DFT results

HSE06 predicts that S on C's site next to a vacancy of Si in 4H-SiC [P63mc] (on the hexagonal site of C and the quasi-cubic site of Si, net spin 2 μB at charge 0 and 1 μB at charge -1) (remark: the spin is unsure; the carrier moves to other atoms on the way, and a lower barrier may exist; such barriers missed their lab check, and real ones can be far lower) has an activation barrier for capture of a hole at charge -1, Marcus model of 1.65 eV. DD-r²SCAN predicts that an interstitial C atom (C_{i}) in baddeleyite (zirconium dioxide) (net spin moment: 0 μB for charge +4, 1 μB for charge +3, metastable defect configuration for charge +4) (remark: one charge is never the lowest (negative U); other motions may carry the capture; such barriers missed their lab check, and real ones can be far lower) has a Marcus electron-capture barrier, q = +4 of 0.08 eV. HSE06 predicts that a Sb-for-Ga substitution (Sb_{Ga}) in zinc-blende gallium arsenide [No. 216] (net spin moment: 0 μB for charge +2, 1 μB for charge +1) (remark: such barriers missed their lab check, and real ones can be far lower) has a Marcus electron-capture barrier, q = +2 of 0.21 eV, a classical activation energy for hole capture at charge +1, from the CC diagram of 0.57 eV and an activation barrier for capture of a hole at charge +1, Marcus model of 0.52 eV. HSE06 predicts that a Zn-for-Ti substitution (Zn_{Ti}) in anatase (titanium dioxide) (net spin moment: 2 μB for charge +2, 1 μB for charge +1) (remark: the same atoms are lower as another defect; the carrier changes its orbital on the way; such barriers missed their lab check, and real ones can be far lower) has a Marcus electron-capture barrier, q = +2 of 0.86 eV. r2SCAN gives a Sr-for-Ga substitution (Sr_{Ga}) in monoclinic gallium(III) oxide (Ga sublattice position coordinated by 6 O atoms, mean separation 2.00 Å, total spin magnetization 1 μB (charge state 0), 0 μB (charge state -1)) (remark: the same atoms are lower as another defect; from an extrapolated curve; such barriers missed their lab check, and real ones can be far lower) a Marcus electron-capture barrier, q = 0 of 1.18 eV. DD-r²SCAN gives a defect pair of an interstitial O atom and an interstitial F atom (O_{i}–F_{i}) in diamond cubic silicon (net spin moment: 1 μB for charge 0, 0 μB for charge -1, metastable defect configuration for charge 0) (remark: one charge is never the lowest (negative U); from an extrapolated curve; such barriers missed their lab check, and real ones can be far lower) a Marcus electron-capture barrier, q = 0 of 0.19 eV, a classical activation energy for hole capture at charge -1, from the CC diagram of 0.00 eV and an activation barrier for capture of a hole at charge -1, Marcus model of 0.01 eV. DD-r²SCAN gives a Sb-for-Hf substitution (Sb_{Hf}) in HZO [No. 7] (net spin moment: 0 μB for charge +1, 1 μB for charge 0) (remark: one charge is never the lowest (negative U); such barriers missed their lab check, and real ones can be far lower) a Marcus electron-capture barrier, q = +1 of 0.07 eV. DD-r²SCAN gives Fe on Ga's site next to a vacancy of Ga in wurtzite GaN [P63mc] (net spin 5 μB at charge -1 and 6 μB at charge -2) (remark: may be a broken-symmetry spin state; the spin is unsure; the carrier's state changes on the way, so the curve is extrapolated; such barriers missed their lab check, and real ones can be far lower) a Marcus electron-capture barrier, q = -1 of 0.64 eV. HSE06 gives Mg on In's site next to a vacancy of In in bixbyite In2O3 [Ia-3] (on the In site with 6 O neighbours at a mean 2.18 Å and the In site with 6 O neighbours at a mean 2.19 Å, net spin 3 μB at charge +1 and 2 μB at charge 0) (remark: the same atoms are lower as another defect; the carrier changes its orbital on the way; the host also self-traps holes; such barriers missed their lab check, and real ones can be far lower) an activation barrier for capture of a hole at charge 0, Marcus model of 0.01 eV. DD-r²SCAN predicts that a defect pair of a W-for-Hf substitution and a Si-for-Hf substitution (W_{Hf}–Si_{Hf}) in monoclinic hafnia (net spin moment: 0 μB for charge +2, 1 μB for charge +1) (remark: such barriers missed their lab check, and real ones can be far lower) has a Marcus electron-capture barrier, q = +2 of 1.18 eV. r2SCAN gives a defect pair of an interstitial H atom and an O-site vacancy (H_{i}–V_{O}) in alpha-quartz silica [No. 154] (net spin moment: 0 μB for charge +3, 1 μB for charge +2) (remark: one charge is never the lowest (negative U); the pair isn't bound at some charges; an unsure charge correction; from an extrapolated curve; such barriers missed their lab check, and real ones can be far lower) a Marcus electron-capture barrier, q = +3 of 0.49 eV and an activation barrier for capture of a hole at charge +2, Marcus model of 0.00 eV.